First-principles data

Within LDA, rock salt-type GaN:Zn,Hf (12.5% Zn, 12.5% Hf, relative to all cations) (zero pressure, one Ga36Zn6Hf6N48 SQS) (remark: the same calculation in r2SCAN+rVV10 missed its lab check) is found to have an energy above the wurtzite phase of 579.4 meV per formula unit.
AlN with dual cation substitution by Mg (4.17%) and Zr (4.17%) in the layered-hexagonal (h-BN-type) phase, layers held planar (zero pressure, one Al44Mg2Zr2N48 SQS) was studied in HSE06 on r2SCAN+rVV10 geometries (remark: not checked against measurements), where its energy above the wurtzite phase equals 180.0 meV per formula unit.
Within r2SCAN+rVV10, AlN in the flat-layer P6_3/mmc-type hexagonal structure (planarity imposed), 29.2% of cation sites occupied by Sc (zero pressure, one Al34Sc14N48 SQS) (remark: not checked against measurements) is found to have an energy above the wurtzite phase of 96.8 meV per formula unit.
zinc blende Al0.75Sc0.25N with Ga on 50% of the cation sites (stress-free, one quasi-random Ga24Sc12Al12N48 cell) was studied in r²SCAN (remark: not checked against measurements), where its energy above the wurtzite phase equals 66.1 meV per formula unit.
Li-Nb codoped zincblende GaN with 12.5% and 12.5% of the cations replaced, respectively (zero pressure, one Ga36Li6Nb6N48 SQS) was studied in PBEsol (remark: not checked against measurements), where its energy above the wurtzite phase equals -45.2 meV per formula unit.
layered hexagonal (held flat) GaN with Zn on 25% of the cation sites and Nb on 12.5% of the cation sites (stress-free, one quasi-random Ga30Zn12Nb6N48 cell) was studied in LDA (remark: not checked against measurements), where its energy above the wurtzite phase equals 266.4 meV per formula unit.
zinc blende AlN with Be on 6.25% of the cation sites and compensating vacancies on 2.08% of the N sites (stress-free, one quasi-random Al45Be3N47 cell) was studied in r²SCAN (remark: not checked against measurements), where its energy above the wurtzite phase equals 28.1 meV per formula unit.
Within r2SCAN+rVV10, rock salt Al0.67Sc0.33N with Be on 18.8% of the cation sites and compensating vacancies on 6.25% of the N sites (stress-free, one quasi-random Al23Sc16Be9N45 cell) (remark: this method missed its lab check) is found to have an energy above the wurtzite phase of 75.1 meV per formula unit.
Within LDA, Al0.83Sc0.17N in the flat-layer P6_3/mmc-type hexagonal structure (planarity imposed), 50% of cation sites occupied by Ga (zero pressure, one Ga24Al16Sc8N48 SQS) (remark: not checked against measurements) is found to have an energy above the wurtzite phase of 258.6 meV per formula unit.
Ca-Ta codoped zincblende AlN with 25% and 12.5% of the cations replaced, respectively (zero pressure, one Al30Ca12Ta6N48 SQS) was studied in PBEsol (remark: not checked against measurements), where its energy above the wurtzite phase equals 53.8 meV per formula unit.
a zb-AlN supercell with Ca substituted at 18.8% of the cation positions and 6.25% of the N positions emptied to compensate (zero pressure, one Al39Ca9N45 SQS) was studied in LDA (remark: not checked against measurements), where its energy above the wurtzite phase equals 145.4 meV per formula unit.
zinc blende AlN with Ga on 50% of the cation sites (stress-free, one quasi-random Al24Ga24N48 cell) was studied in PBEsol (remark: not checked against measurements), where its energy above the wurtzite phase equals 21.7 meV per formula unit.
Within LDA, rock-salt ZnO doped with 50 at.% Cd (cation basis) (zero pressure, one Zn24Cd24O48 SQS) (remark: the same calculation in r2SCAN+rVV10 missed its lab check; an electronic state is unsure) is found to have an energy above the wurtzite phase of 91.4 meV per formula unit.
layered hexagonal (held flat) GaN with Ca on 8.33% of the cation sites and Ge on 8.33% of the cation sites (stress-free, one quasi-random Ga40Ca4Ge4N48 cell) was studied in r2SCAN+rVV10 (remark: not checked against measurements), where its energy above the wurtzite phase equals 421.7 meV per formula unit.
Zn-Hf codoped zincblende AlN with 8.33% and 8.33% of the cations replaced, respectively (zero pressure, one Al40Zn4Hf4N48 SQS) was studied in r²SCAN (remark: not checked against measurements), where its energy above the wurtzite phase equals 38.2 meV per formula unit.
Within LDA, Ca-Si codoped zincblende AlN with 8.33% and 8.33% of the cations replaced, respectively (zero pressure, one Al40Ca4Si4N48 SQS) (remark: not checked against measurements) is found to have an energy above the wurtzite phase of 27.1 meV per formula unit.
rock salt GaN with compensating vacancies on 4.17% of the cation sites and compensating vacancies on 4.17% of the N sites (fully relaxed Ga46N46 supercell) was studied in r2SCAN+rVV10 (remark: this method missed its lab check), where its energy above the wurtzite phase equals 704.6 meV per formula unit.
rock salt-type ZnO:Li,In (8.33% Li, 8.33% In, relative to all cations) (zero pressure, one Zn40Li4In4O48 SQS) was studied in r²SCAN (remark: the same calculation in r2SCAN+rVV10 missed its lab check), where its energy above the wurtzite phase equals 114.0 meV per formula unit.
rock-salt Al0.67Sc0.33N doped with 16.7 at.% Y (cation basis) (zero pressure, one Al24Sc16Y8N48 SQS) was studied in HSE06 on r2SCAN+rVV10 geometries (remark: the same calculation in r2SCAN+rVV10 missed its lab check), where its energy above the wurtzite phase equals 112.3 meV per formula unit.
Al0.75Sc0.25N in the flat-layer P6_3/mmc-type hexagonal structure (planarity imposed), 12.5% of cation sites occupied by In (zero pressure, one Al30Sc12In6N48 SQS) was studied in LDA (remark: not checked against measurements), where its energy above the wurtzite phase equals 116.3 meV per formula unit.
Within r2SCAN+rVV10, layered hexagonal (held flat) AlN with Zn on 12.5% of the cation sites and Hf on 12.5% of the cation sites (stress-free, one quasi-random Al36Zn6Hf6N48 cell) (remark: not checked against measurements) is found to have an energy above the wurtzite phase of 164.7 meV per formula unit.
sphalerite-structure ZnO:Ca (25 at.% of cations) (zero pressure, one Zn36Ca12O48 SQS) was studied in r²SCAN (remark: not checked against measurements), where its energy above the wurtzite phase equals 46.9 meV per formula unit.
Within LDA, GaN in the flat-layer P6_3/mmc-type hexagonal structure (planarity imposed), 12.5% of cation sites occupied by B (zero pressure, one Ga42B6N48 SQS) (remark: not checked against measurements) is found to have an energy above the wurtzite phase of 428.2 meV per formula unit.
sphalerite-structure AlN:Sb (25 at.% of cations) (zero pressure, one Al36Sb12N48 SQS) was studied in PBEsol (remark: not checked against measurements), where its energy above the wurtzite phase equals 40.6 meV per formula unit.
Within HSE06 on r2SCAN+rVV10 geometries, Al0.67Sc0.33N in the flat-layer P6_3/mmc-type hexagonal structure (planarity imposed), 4.17% of cation sites occupied by Lu (zero pressure, one Al30Sc16Lu2N48 SQS) (remark: not checked against measurements) is found to have an energy above the wurtzite phase of 76.6 meV per formula unit.
sphalerite-structure AlN:Y (16.7 at.% of cations) (zero pressure, one Al40Y8N48 SQS) was studied in HSE06 on r2SCAN+rVV10 geometries (remark: not checked against measurements), where its energy above the wurtzite phase equals -10.6 meV per formula unit.
rock-salt AlN doped with 8.33 at.% Ga (cation basis) (zero pressure, one Al44Ga4N48 SQS) was studied in LDA (remark: the same calculation in r2SCAN+rVV10 missed its lab check), where its energy above the wurtzite phase equals 265.4 meV per formula unit.
rock salt GaN with In on 41.7% of the cation sites (stress-free, one quasi-random Ga28In20N48 cell) was studied in HSE06 on r2SCAN+rVV10 geometries (remark: the same calculation in r2SCAN+rVV10 missed its lab check), where its energy above the wurtzite phase equals 748.3 meV per formula unit.
nitrogen-deficient layered hexagonal Al0.67Sc0.33N (no buckling allowed) with Be at a cation fraction of 6.25% compensated by vacancies at 2.08% of the nitrogen positions (zero pressure, one Al29Sc16Be3N47 SQS) was studied in r2SCAN+rVV10 (remark: not checked against measurements), where its energy above the wurtzite phase equals 91.8 meV per formula unit.
Within r²SCAN, sphalerite-structure AlN:Sc (50 at.% of cations) (zero pressure, one Al24Sc24N48 SQS) (remark: not checked against measurements) is found to have an energy above the wurtzite phase of 29.2 meV per formula unit.
Within PBEsol, sphalerite-structure Al0.67Sc0.33N:In (16.7 at.% of cations) (zero pressure, one Al24Sc16In8N48 SQS) (remark: not checked against measurements) is found to have an energy above the wurtzite phase of 84.5 meV per formula unit.
Within r2SCAN+rVV10, Mg-Hf codoped zincblende GaN with 4.17% and 4.17% of the cations replaced, respectively (zero pressure, one Ga44Mg2Hf2N48 SQS) (remark: not checked against measurements) is found to have an energy above the wurtzite phase of 27.9 meV per formula unit.